At the r2SCAN+rVV10 level, AlCl₃ precursor or reactant on an unpassivated monoclinic HfO₂(1̄11) surface (associative (non-dissociative) adsorption at 0.76 nm⁻²) shows a shortest bond from adsorbate Cl to surface Hf of 2.75 Å, a shortest bond from adsorbate Al to surface O of 1.74 Å and a maximum change in Al–Cl bond length upon adsorption of 0.142 Å.